Simulation summary

Q: What does rev-vdW-DF2 give for a substitutional Fe impurity at the Mo site (FeMo) (site 1 of 2) in WMo3S8 (#44) (1 of 6 replaced)?
A: The total spin moment ms of the cell is 2.002 Bohr magnetons and the max. atomic spin moment ms is 1.699 Bohr magnetons.